gas-phase EI fragmentation SnCl(OH) + e⁻ → [Sn(OH)]⁺ + Cl + 2e⁻ / B2GP-PLYP-D3(BJ)//ωB97X-D3(BJ) (remark: not checked against measurements) / thermochemical threshold at 0 K: 10.79 eV
the gas-phase ion-pair formation e⁻ + P(CF3)3 → P(CF3)2⁻ + CF3⁺ + e⁻ / B2GP-PLYP-D3(BJ)//ωB97X-D3(BJ) (remark: not checked against measurements) / thermochemical threshold at 0 K: 9.15 eV
the gas-phase dissociative electron attachment e⁻ + NiPr → iPr⁻ + N, parent molecule: isopropylnitrene / ωB97M-V//ωB97X-D3(BJ) (remark: not checked against measurements) / thermochemical threshold at 0 K: 3.43 eV
reaction H₃PO₃(g) + e⁻ → HOPHO⁺(g) + OH(g) + 2e⁻, parent molecule: phosphonic acid / ωB97M-V//ωB97X-D3(BJ) (remark: not checked against measurements) / thermochemical threshold at 0 K: 13.28 eV
electron-induced dipolar dissociation of gaseous Co(O)H₂ into O⁻ and rearranged CoH₂⁺ / ωB97M-V//ωB97X-D3(BJ) (remark: not checked against measurements; unsure, as CCSD(T) disagrees; the double hybrid and the other functionals disagree; a species has a lower, rearranged form; the neutral has a lower form) / thermochemical threshold at 0 K: 8.54 eV
appearance of Cl⁺ from gaseous Si(SiCl₃)Cl under electron impact (co-products: Si(SiCl₃) + 2 e⁻) / PBE0-D3(BJ)//ωB97X-D3(BJ) (remark: not checked against measurements) / thermochemical threshold at 0 K: 17.08 eV
the gas-phase dissociative ionization e⁻ + Hacac → CH3CCHC(O)CH3 + OH⁺ + 2 e⁻, parent molecule: acetylacetone (enol) / B2GP-PLYP-D3(BJ)//ωB97X-D3(BJ) (remark: this method's mean absolute error is over its lab check's limit) / thermochemical threshold at 0 K: 18.04 eV
reaction TaF₅(PH₃)(g) + e⁻ → TaF₅(g) + PH₃⁺(g) + 2e⁻ / B2GP-PLYP-D3(BJ)//ωB97X-D3(BJ) (remark: not checked against measurements) / thermochemical threshold at 0 K: 10.37 eV
gas-phase dissociative ionization e⁻ + SiEtF2 → SiEtF + F⁺ + 2 e⁻ / CCSD(T)//ωB97X-D3(BJ) (remark: not checked against measurements) / thermochemical threshold at 0 K: 22.51 eV
gas-phase dissociative ionization e⁻ + CuCl(PMe3) → Cu(PMe3)⁺ + Cl + 2 e⁻ / PBE0-D3(BJ)//ωB97X-D3(BJ) (remark: not checked against measurements) / thermochemical threshold at 0 K: 10.20 eV
the gas-phase dissociative electron attachment e⁻ + In(dmae) → In⁻ + dmae, dmae: 2-dimethylaminoethoxo / PBE0-D3(BJ)//ωB97X-D3(BJ) (remark: not checked against measurements; an atom's spin-orbit lowering may be too small) / thermochemical threshold at 0 K: 3.21 eV
gas-phase EI fragmentation BH₂Br + e⁻ → [BH₂]⁺ + Br + 2e⁻ / B2GP-PLYP-D3(BJ)//ωB97X-D3(BJ) (remark: not checked against measurements) / thermochemical threshold at 0 K: 12.67 eV
the gas-phase dissociative ionization e⁻ + GePhCl3 → GeCl3⁺ + Ph + 2 e⁻ / r²SCAN-D4//ωB97X-D3(BJ) (remark: not checked against measurements) / thermochemical threshold at 0 K: 12.00 eV
gas-phase ion-pair formation e⁻ + MeNH2 → CH2NH2⁺ + H⁻ + e⁻, parent molecule: methylamine / B2GP-PLYP-D3(BJ)//ωB97X-D3(BJ) (remark: not checked against measurements) / thermochemical threshold at 0 K: 9.57 eV
the gas-phase dissociative electron attachment e⁻ + GaMeI → GaMe + I⁻ / r²SCAN-D4//ωB97X-D3(BJ) (remark: not checked against measurements) / thermochemical threshold at 0 K: -1.03 eV
gas-phase EI fragmentation SiHFCl₂ + e⁻ → [SiFCl₂]⁺ + H + 2e⁻ / B2GP-PLYP-D3(BJ)//ωB97X-D3(BJ) (remark: not checked against measurements) / thermochemical threshold at 0 K: 12.06 eV